First-principles data

HSE06-D3(BJ)//r²SCAN+rVV10 predicts that MoCl5 adsorbed on a full inhibitor layer of 2,2,6,6-tetramethyl-3,5-heptanedione (enol) (bound by Hthd + OH* → C11H19O2* + H2O; 1.4 per nm²) on a-SiO₂ with a surface OH coverage of 4.1 per nm² (1.45 nm² cell) (remark: not checked against measurements; one patch of a glass that a learned potential made; the reference layer relaxed to a lower form; the slab has a lower form) has a molecular adsorption energy (negative if bound) of -0.81 eV. optB88-vdW//r²SCAN+rVV10 predicts that tricarbonyl(trimethylenemethane)ruthenium adsorbed on a full inhibitor layer of benzenethiol (bound by PhSH → C6H5* + S* + ½ H2; 1.9 per nm²) on Ru(0001) (clean surface) (1.57 nm² cell) (remark: not checked against measurements; it binds more strongly between the inhibitors) has a molecular adsorption energy (negative if bound) of -0.71 eV.